Simulation summary

We ran HSE06 ΔSCF on HSE06+D3(BJ) geometries on an S atom (bonded to 3 Mo at 2.35 to 2.36 Å; 3.1 Å from the defect's centre; 1.5 Å into the monolayer MoS2 from the other interface) at an S vacancy (charge 0; 1.6 Å into the monolayer MoS2 from the interface) in a stack of amorphous Al2O3 film on a monolayer of MoS2 (remark: atoms' shifts narrowly missed their lab check; one small model of the interface) and found that its ΔBE (S 2p, same atom, with defect minus without) is -0.02 eV.
When a zinc divacancy in zincblende ZnS (F-43m, no. 216) (charge -2, atom: S with 1 S at 2.13 Å and 2 Zn at 2.38 Å, 1.7 Å from the defect) is calculated with PBEsol ΔSCF on r²SCAN geometries (remark: such values missed their lab check, which had only other elements), the ΔBE(S 2p) vs. defect-free bulk is -0.09 eV.
When a pair made of substitutional vanadium on the silicon site and substitutional sulfur on the carbon site in 4H-SiC (4H polytype, charge +3, on the C site with 4 Si at 1.89 Å and the Si site with 4 C at 1.88 to 1.89 Å, atom: S with 3 Si at 2.20 Å and 1 V at 2.47 Å, part of the defect) is calculated with r²SCAN ΔSCF (remark: such values missed their lab check, which had only other elements), the S 2p core-level shift with respect to S_C in the +2 charge state is -0.12 eV, the initial-state component of the S 2p XPS chemical shift, referenced to sulfur substituting for carbon in the +2 charge state is 0.00 eV and the final-state relaxation contribution to the S 2p BE shift (reference: S on the C sublattice at charge +2) is -0.12 eV.
When a pair made of substitutional sulfur on the oxygen site and substitutional barium on the hafnium site in monoclinic HfO2 (charge -2, on the O site with 3 Hf at 2.04 to 2.14 Å, atom: S with 4 Hf at 2.40 to 3.22 Å, 9 O at 2.63 to 3.07 Å and 1 Ba at 2.87 Å, part of the defect) is calculated with r²SCAN ΔSCF (remark: such values missed their lab check, which had only other elements), the S 2p core-level shift with respect to S_O in the 0 charge state is -0.61 eV, the initial-state component of the S 2p XPS chemical shift, referenced to sulfur substituting for oxygen in the 0 charge state is -0.56 eV and the final-state relaxation contribution to the S 2p BE shift (reference: S on the O sublattice at charge 0) is -0.05 eV.